r²SCAN gives the (10-11) surface of Mo2Ru5 in R-3m (9.3 Å film) an E_vac − E_F of 4.46 eV.
HSE predicts that the (11-20) surface of delta-Al₃Ni₂ in P-3m1, no. 164 (4.0 Å film) has an E_vac − E_F of 4.58 eV.
r2SCAN+D3(BJ) predicts that the (11-20) surface of Sc2SnN in R-3m (4.9 Å film) has an E_vac − E_F of 2.97 eV.
r²SCAN gives the (100) surface of Sr2Ti2AsSbOF2 in I4mm (6.1 Å film) an E_vac − E_F of 2.96 eV.
r2SCAN+SOC predicts that the (101) surface of Y₄ScCu₅ in P4/mmm, no. 123 (13.3 Å film) has an E_vac − E_F of 3.41 eV.
HSE predicts that the (10-10) surface of Ti₆MnP₂ in P-62m, no. 189 (5.9 Å film) has an E_vac − E_F of 3.70 eV.
HSEsol predicts that the (100) surface of GdPt₂Si₂ in P4/nmm, no. 129 (4.2 Å film) has an E_vac − E_F of 4.36 eV.
GGA-PBEsol predicts that the (110) surface of Sc₂FePt in P4/mmm, no. 123 (4.5 Å film) has an E_vac − E_F of 3.22 eV.
GGA-PBEsol predicts that the (11-20) surface of ordered LaP₀.₅As₀.₅ in R-3m, no. 166 (6.4 Å film) has an E_vac − E_F of 3.35 eV.
HSE gives the (10-10) surface of IrNi₅ in P-62m, no. 189 (3.8 Å film) (remark: doubtful) an E_vac − E_F of 4.40 eV.
DFT-LDA gives the (100) surface of YNbSi in P4/nmm (9.9 Å film) an E_vac − E_F of 3.27 eV.
r²SCAN predicts that a (110) film of IrIn2 (about 9 Å thick, with Mg for the outermost In) has an E_vac − E_F of 3.87 eV.
r²SCAN predicts that the (100) surface of La₃Ni in Pnma, no. 62 (7.0 Å film) has an E_vac − E_F of 2.84 eV.
r²SCAN predicts that the (110) surface of Hf₄CN₃ in P4/mmm, no. 123 (11.3 Å film) has an E_vac − E_F of 2.28 eV.
rev-vdW-DF2 gives the (100) surface of ScHfSn in P4/nmm, no. 129 (10.5 Å film) an E_vac − E_F of 3.92 eV.
HSE gives the (11-20) surface of Sc4InGaN2 in P-6m2 (6.4 Å film) an E_vac − E_F of 2.97 eV.
v2-sregTM predicts that the (101) surface of Zr₂Sn in I4/mcm, no. 140 (4.4 Å film) has an E_vac − E_F of 3.93 eV.
GGA-PBEsol gives the (10-11) surface of thorium disilicide (ThSi₂) in P6/mmm, no. 191 (10.7 Å film) an E_vac − E_F of 3.88 eV.
HSE gives the (100) surface of MgIrGe in P4/nmm, no. 129 (12.2 Å film) an E_vac − E_F of 4.36 eV.
HSE03 gives the (100) surface of BaSr₈Ca₄ in I4/m, no. 87 (14.8 Å film) an E_vac − E_F of 2.59 eV.
WC predicts that a neutral selenium vacancy (Vac_Se) (next to 2 Ti and 1 V) in a sheet of TiV₂Se₆ (27-atom cell) (remark: doubtful) has an E_vac − E_F of 5.12 eV.
r2SCAN+SOC predicts that the (110) surface of Ca₃AgIn₂ in P4/mmm, no. 123 (7.8 Å film) has an E_vac − E_F of 3.31 eV.
r2SCAN+rVV10 predicts that the (100) surface of Mg2Si in P4/nmm (6.2 Å film) has an E_vac − E_F of 4.02 eV.
HSEsol predicts that the (100) surface of Hf₂CoSn in P2₁/m, no. 11 (5.4 Å film) has an E_vac − E_F of 4.28 eV.